Computed values

compound & system & method & remark & log10 of the number of barrier crossings per second per free site from the gas at 1 Torr, 400 °C & log10 of the number of barrier crossings per second per free site from the gas at 1 Torr, 600 °C & log10 of the number of barrier crossings per second per free site from the gas at 1 Torr, 800 °C & log10 of the number of barrier crossings per second per free site from the gas at 1 Torr, 1000 °C & base-10 logarithm of the rate constant (s⁻¹) at 400 °C, with the adsorbed state as the initial state & base-10 logarithm of the rate constant (s⁻¹) at 600 °C, with the adsorbed state as the initial state \\
\hline
clean Si(001)-2×1, strained by −1.5% in its plane & reaction SiH2Cl2(g) → SiHCl2* + H* (dissociative adsorption) at the two atoms of one dimer (bare Si and bare Si), 2.29 nm² cell & transition-state theory on r2SCAN+rVV10 & this method missed its lab check on barriers & 2.4 & 2.2 & 2.1 & 2.1 & 10.1 & 10.5 \\